Calculated properties

Calculations on aqueous [Ti(C2H4NO2)(OH)3(H2O)] (distorted octahedral, singlet, ligand bound by 1 O on N and 1 carbonyl O, protonated at amide N; ligand, in any protonation state: acetohydroxamate) with ωB97M-V/SMD//B3LYP-D4 with no outer waters yield a Wiberg bond order from Ti to the ligand's O on N of 0.58, a Wiberg bond order from Ti to the ligand's carbonyl O of 0.37, a lowest Ti–OH Wiberg bond index of 0.91, a WBI_max(Ti–OH) of 0.94 and a Wiberg bond index between titanium and the aqua ligand of 0.20.